DFT results

When a Cd atom occupying an Al lattice site (Cd_Al) in tetragonal CaCu2AlS4 (I-42m, tetragonal) (1 in 4) is calculated with r2SCAN+D3(BJ)-ATM, the average DOS within approximately ±0.4 eV of the Fermi level is 0.331 states/eV per atom. We ran DFT-r2SCAN on a Fe atom occupying a Mn lattice site (Fe_Mn) in tetragonal Cu4MnTe4 (I-42m, tetragonal) (1 in 4) and found that its average DOS within approximately ±0.4 eV of the Fermi level is 0.444 states/eV per atom, its spin polarisation in the vicinity of the Fermi level is 29.59 %, its total magnetization of the cell is 14.14 μB and its maximum local spin moment is 4.104 μB. We ran DFT-PBEsol on monoclinic ordered Hf0.4Zr0.6C (C2/m, monoclinic) and found that its average DOS within approximately ±0.4 eV of the Fermi level is 0.153 states/eV per atom. When W substituting for Ta in HfZrTaSi6 (P2) (1 in 4) is calculated with DFT-HSE06, the average DOS within approximately ±0.4 eV of the Fermi level is 0.208 states/eV per atom. When a Pt atom occupying a Ge lattice site (Pt_Ge) in tetragonal Hf2Ge (I4/mcm, tetragonal) (1 in 8) is calculated with SCAN+rVV10, the average DOS within approximately ±0.4 eV of the Fermi level is 0.612 states/eV per atom. When a neutral Mo-on-Ni antisite (Mo_Ni) (site 3 of 3) in hexagonal MoNi7 (P-6m2, hexagonal) (24-atom cell) is calculated with optB86b-vdW, the average DOS within approximately ±0.4 eV of the Fermi level is 1.312 states/eV per atom. When a Ca atom occupying a Ba lattice site (Ca_Ba) in hexagonal BaTiBi3 (P63/mmc, hexagonal) (1 in 6) is calculated with DFT-r2SCAN, the average DOS within approximately ±0.4 eV of the Fermi level is 0.591 states/eV per atom. When a Si atom occupying an As lattice site (Si_As) in hexagonal Ti4N2AsSb (P-6m2, hexagonal) (1 in 4) is calculated with LAK, the average DOS within approximately ±0.4 eV of the Fermi level is 0.518 states/eV per atom.